Ba$_{2}$MgF$_{6}$ (I4/mmm, No. 139) by PET-MAD-S 1.6+D3(BJ) (machine-learned potential) => atomic volume 14.6 Å3/atom
LaTi$_{2}$NiPd (I4mm, No. 107) by HSE06 => wavenumber of the lowest-lying optical phonon at the Brillouin zone centre (negative if imaginary) 97.55 cm^-1
LaIrSn$_{3}$ (I4mm, No. 107) by LDA (remark: doubtful: it includes the strain energy of another functional's geometry) => heat of formation -0.59 eV atom⁻¹
In$_{2}$Al$_{5}$P$_{3}$As$_{4}$ (R3m, No. 160) by PBEsol => heat of formation -0.39 eV atom⁻¹